Within rev-vdW-DF2, MoReS4 in P-3m1 is found to have a theoretical band gap of 0.00 eV.
Co₆Nb₇ in R3̄m (+2% uniaxial strain along [1-100]) was studied in DFT (PBEsol), where its theoretical band gap equals 0.00 eV.
Within RS-DDH, NO₂ in P1̄ (at 3 GPa) is found to have a theoretical band gap of 5.88 eV.
Within HSE06 hybrid DFT, InMg₂Y₃ in P3̄m1 is found to have a theoretical band gap of 0.00 eV.
NbO₂ in I4₁/amd (+1.5% biaxial strain in the (001) plane) was studied in r2SCAN meta-GGA, where its theoretical band gap equals 0.00 eV. In the lab, unstrained NbO2 (I41/a) shows a band gap of 0.88 eV.
Within DFT (PBEsol), Ni₂Si₂TiW in P2₁/m (at 7.5 GPa) is found to have a theoretical band gap of 0.00 eV.
Cl₆CsTa in R3̄ was studied in DD-RSH-CAM, where its theoretical band gap equals 5.38 eV.
Within optB88-vdW, BiSc₅Se₄ in Immm (+1% biaxial strain in the (001) plane, other dimensions held) is found to have a theoretical band gap of 0.00 eV.